DFT results

elpasolite AlNaK$_2$F$_6$ (under biaxial strain of +2% in the (110) plane) was studied in DFT (PBEsol), where its calculated band gap equals 6.83 eV. Within GFN1-xTB (tight binding), ordered Si$_{0.5}$Ge$_{0.5}$ (P1, #1) (at 2.5 GPa) is found to have a calculated band gap of 0.00 eV. Experiment gives Si0.5Ge0.5 (alloy, amorphous) an optical gap of 1.45 eV (film, hydrogenated a-Si,Ge:H, about 50 at.% Ge, glow discharge, Tauc plot). CoFe (Amm2) (+2.4% biaxial strain in the (100) plane, other dimensions held) was studied in DFT (PBEsol), where its calculated band gap equals 0.00 eV. Measurements on unstrained CoFe (phase not stated) find a band gap of 0 eV (metallic, no gap). A free-standing 2D crystal of niobium sulfide (NbS$_2$) (lattice fixed to that of HfS$_2$) was studied in PW91, where its calculated band gap equals 0.00 eV.